First-principles data

Compound & Case & Method & r_Hf–F (bond cleaved in the reaction) [Å] & Hf-F MBO (bond broken on reaction) & r_Si–H (bond cleaved in the reaction) [Å] & Si-H MBO (bond broken on reaction) & Separation of the hafnium and hydrogen atoms between which the reaction forms a bond [Å] & Mayer bond order of the new Hf–H bond made by the reaction \\
\hline
post-reaction complex of the ligand exchange HfH$_{3}$F + SiH$_{4}$ → HfH$_{4}$ + SiH$_{3}$F in the gas phase & singlet & ωB97X-D3(BJ) & 3.85 & 0.02 & 3.60 & 0.00 & 1.85 & 0.98 \\